With r²SCAN, we obtain for CoNi₂Ag₃Al₆ (Pm, monoclinic) a mean Ag-site bond distance (CN = 14) of 2.846 Å.